First-principles data

With HSE06 (relaxed in HSE06), we obtain for a-InGaZnO (In:Ga:Zn = 10:1:1) with one O atom replaced by Cl (at an O position whose bonds measured 1.86 and 1.87 Å to Ga and 1.97 Å to Zn before the defect was introduced) (remark: a learned potential made the glass; not checked against measurements; one site in one model) a Fermi level, counted upwards from the conduction band minimum, at which the ion takes two electrons and parts into a neutral O vacancy and a distant ion (charge +1) of 1.50 eV.

Calculations on the band of the bend of OH bonded to Si (mixed with the motion of the slab's own bonds; the higher in wavenumber of 2 such; one mode per cell) at the reacting site before the step O-H* + SiCl4 → O-SiCl3* + HCl on OH-terminated amorphous SiO2 (4.1 OH nm⁻²) (in-plane cell area of 1.5 nm²) with DFT (PBEsol) (remark: not checked against measurements; one small patch, and a learned potential made the glass; less sure, as it couples to atoms that were held) yield an IR band intensity per simulation cell (electric field along the surface normal) of 76 km/mol.

With transition-state theory on RPBE with r2SCAN+rVV10's prefactor, we obtain for an isolated Al adatom at the B-type step (triangular microfacet) on Re(0001) (remark: the same calculation in r2SCAN+rVV10 missed its lab check on barriers) a ledge-diffusion hop rate per path along the step bottom at 25 °C of 1.4e+07 s⁻¹, a ledge-diffusion hop rate per path along the step bottom at 100 °C of 1.7e+08 s⁻¹, a ledge-diffusion hop rate per path along the step bottom at 250 °C of 3e+09 s⁻¹ and a ledge-diffusion hop rate per path along the step bottom at 400 °C of 1.5e+10 s⁻¹.

With r2SCAN+rVV10//rev-vdW-DF2, we obtain for the reaction MoCp2Cl2* → MoCp2Cl* + Cl* on Mo(110) precovered with 14.3 Zn per nm² (in-plane cell area 1.75 nm²) (remark: the same calculation in rev-vdW-DF2 missed its lab check on clean surfaces' barriers; the top lies below the separated reactants or products) an energy barrier for the surface reaction from the adsorbed initial state of -0.01 eV and a transition-state energy relative to the gas-phase reactant of -1.52 eV.

Calculations on interstitial hydrogen near the interface of amorphous SiO2 on (010) β-Ga2O3 (depth of 0.6 Å in amorphous SiO2 from interface 2, 1 O neighbor(s) in charge state +1, 1 Ga neighbor(s) in charge state -1) with hybrid DFT (HSE06) (remark: one site in one model; a metastable level; this method missed its lab check) yield a Fermi-level position of the 0/-1 charge-state crossover above the β-Ga2O3 VBM of 1.75 eV, a transition level below conduction band of β-Ga2O3 (0/-1) of 2.44 eV, an E_t − E_v (0/-1), a-SiO2 of 1.51 eV and a depth of the (0/-1) defect level below the conduction band edge of amorphous SiO2 of 5.97 eV.

Calculations on adsorbed O* on the (110) facet of W (tungsten) in Im-3m (unreconstructed vicinal (5 4 -1) surface, steps along [1-11], 11.6 Å terraces, one O per 8.2 Å of step, O at the step bonded to 2 terrace W and 1 step-edge W) with DFT (PBEsol) (remark: not checked against measurements; on a coarse k-mesh; may be a saddle) yield an energy above the most favorable binding site at the step of 0.57 eV.

With DFT (r2SCAN), we obtain for the substitutional-interstitial Si-H pair (Si on the Ru site) in Ru (ruthenium metal) in P6_3/mmc (separated by 3.55 Å, 2 host atoms adjacent to both, 6 Ru around H, 96-site supercell) (remark: not checked against measurements) a binding energy of the complex (positive if association is favoured) of 0.014 eV.

With r2SCAN with semicore states, we obtain for a Zn atom (bonded to 4 O at 1.94 to 2.13 Å) in amorphous InZnO_x (In/Zn = 1/5) (pristine, quenched model 5) (remark: such values missed their lab check; a learned potential made the glass) a nuclear quadrupole coupling constant C_Q of ⁶⁷Zn of 27.2 MHz.

Calculations on the reaction HCl(g) → Cl(surface) + 1/2 H2(g) on initially bare Rh(111), after adsorbing 5.4 Cl per nm² (0.75 nm² cell) with rev-vdW-DF2//r2SCAN+rVV10 (remark: r2SCAN+rVV10 missed its lab check; r2SCAN+rVV10's magnetism here may be an artefact) yield a mean ΔE_rxn from zero up to this coverage of -1.24 eV.

Calculations on anatase TiO2 with 2 Y for Ti and 1 Mo for Ti in 16 formula units (lowest arrangement found, stress-free, space group P1) with r2SCAN+rVV10 (remark: not checked against measurements) yield a calculated bandgap energy of 2.41 eV.

Calculations on the gas-phase protolysis SiH3N(CH3)2 + CH3C(O)OH → SiH2(N(CH3)2)(OC(CH3)(O)) + H2 with r2SCAN-D4//ωB97X-D3(BJ) (remark: the same calculation in ωB97M-V missed its lab check on activation energies) yield an enthalpy barrier at 298 K with respect to the free reactants on the singlet potential energy surface of 53.4 kJ/mol.

Calculations on one triplet O2 molecule in a-HfAl2O5 (at one cell's bottleneck, in a ring of 4 Al, 1 Hf and 5 O atoms, centred 1.74 Å from the nearest atom of the undisturbed glass, closest contact O to O 2.27 Å) with transition-state theory on r2SCAN+rVV10 (remark: not checked against measurements; a learned potential made the glass; the search can miss sites where the gas takes an electron or reacts; for the intact gas, which may also react with the glass; uncertain by an order of magnitude or more; a real film may be far more permeable) yield a base-10 logarithm of the gas permeability of that cell in mol/(m·s·Pa) at 25 °C in the dilute limit of -69.4, a base-10 logarithm of the gas permeability of that cell in mol/(m·s·Pa) at 200 °C in the dilute limit of -49.7 and a base-10 logarithm of the gas permeability of that cell in mol/(m·s·Pa) at 400 °C in the dilute limit of -39.6.

With PW6B95-D3(BJ)//ωB97X-D3(BJ), we obtain for the gas-phase protolysis Rh(MeCp)(chd) + HI → Rh(chd)I + MeCpH (MeCpH: 1-methylcyclopentadiene, chd: 1,3-cyclohexadiene) (remark: the same calculation in ωB97M-V missed its lab check on transition metals' reaction enthalpies) a reaction enthalpy ΔH_r (298 K) of 56.3 kJ/mol.

Calculations on H at an interstitial site in amorphous In-Nb oxide (In:Nb = 5:1 at. ratio) (In–H–In bridge in charge state -1, bonds of 1.76 and 1.93 Å, min. H···O separation 2.44 Å) with DFT (r2SCAN) (remark: a learned potential made the glass; this method's wavenumbers just missed their lab check) yield a highest hydrogen mode frequency, harmonic of 1790 1/cm and a H Bader charge of -0.40 e.

Calculations on the reaction Mo((CH3)3CN)2(N(CH3)2)* → Mo((CH3)3CN)2* + N(CH3)2* on Mo/Si-terminated tetragonal MoSi2(110) with rev-vdW-DF2 (remark: this method missed its lab check) yield an energy barrier for the surface reaction from the adsorbed initial state of 0.42 eV.

Calculations on the Mo_Ga defect in 3C-gallium(III) phosphide (spin-polarized, total moment 1 μB at charge state 0 and 0 μB at charge state -1) with DD-r2SCAN yield a charge-state transition level (0/-) referenced to the VBM of 1.48 eV and a charge-state transition level (0/-) under the CBM of 0.87 eV.

Calculations on the Zr_Al-Ca_Al associate in alpha-aluminum oxide in R-3c (charge +2, spin 1, about C1 symmetry, nucleus: O with 3 Al at 1.86 to 1.93 Å, 1 Ca at 2.14 Å and 1 O at 2.14 Å, 2.14 Å from the atom with the most spin) with r2SCAN on HSE06 geometries (remark: in a test radical the isotropic part was over 25% off the all-electron value) yield an a_iso(¹⁷O) of -40.0 MHz and a ¹⁷O anisotropic hfi parameter (A∥ − a)/2 of -32.4 MHz.

With HSE06 on r2SCAN+rVV10 geometries, we obtain for centrosymmetric orthorhombic (Pbcn) HfO2 with Al dopants on 9.38% and V dopants on 9.38% of the metal sites (relaxed lattice parameters and positions (zero stress), one Hf26Al3V3O64 SQS, no configurational averaging) (remark: not checked against measurements) a calculated bandgap energy (counting any defect levels) of 3.43 eV.

Calculations on cleavage through a sheet of interstitial C in the (111) plane of CoSi2 in Fm-3m (fluorite-type structure, 2.05 C per nm² or 1 per 4 primitive cells of the plane, neutral cell, cut between atomic planes 1.53 Å apart, with Si outermost on both sides) with PBEsol on rescaled r2SCAN geometries (remark: not checked against measurements) yield a segregation energy per C atom from the bulk to the relaxed fracture surface (negative for an embrittler) of -0.95 eV, a relative change in relaxed cleavage energy compared with the pristine crystal of -9.1 % and an energy per unit cross-sectional area to cleave into two relaxed surfaces of 3.11 J/m2.

Calculations on the Zn_Ga-Sn_Ga associate in β-gallium(III) oxide in C2/m (charge +1, spin 1/2, on the Ga site with 4 O at a mean 1.84 Å and the Ga site with 6 O at a mean 2.00 Å, about Cs symmetry, nucleus: Ga with 6 O at 1.88 to 2.10 Å, 4.36 Å from the atom with the most spin, mean of 2 alike) with PBEsol on HSE06 geometries yield a site spin magnetisation (Voronoi-cell integration) of 0.000 electrons.

With HSE06 on r2SCAN geometries, we obtain for a metal with a share of the trapped electrons at an O vacancy (charge 0) in amorphous In2O3 (remark: such values missed their lab check, which had only other elements; a learned potential made the glass; most sites may ionize in a larger cell; some sites aren't minima in HSE06; some sites include a lasting rearrangement of the glass) a mean abs(C_Q) of ¹¹⁵In bonded to 5 O (11 sites) of 178 MHz.

Calculations on the Mo_i defect in Ga3AlP4 in P-43m (ordered alloy, elemental reference states for all atomic chemical potentials) with rev-vdW-DF2 with HSE06 band edges (remark: a lower state may be missing; not checked against measurements) yield a defect formation energy E^f for a mid-gap Fermi level of 3.42 eV and an equilibrium charge state for a mid-gap Fermi level of 0.00 e.

Calculations on an N vacancy near the SiO2/polar-Al0.25Ga0.75N interfaces (5.9 Å into the Al0.25Ga0.75N from interface 2, the N face, (000-1), of Al0.25Ga0.75N against SiO2, at a site bonded to 2 Al + 2 Ga, Fermi level at the VBM of Al0.25Ga0.75N, against N2 molecules) with HISS (remark: one site in one model; not checked against measurements) yield an E^f (q = +1) of 1.62 eV, an E^f (q = 0) of 5.42 eV and an E^f (q = -1) of 9.32 eV.

With G0W0 from r2SCAN + r2SCAN+rVV10 relaxation energies, we obtain for the Mo_i defect in Ge4Se3S in P-1 (atomically ordered alloy) (remark: a lower state may be missing; less sure for a partly filled d or f shell; not converged with the cell's size; not checked against measurements) a charge-state transition level (0/2-) referenced to the VBM of 1.18 eV.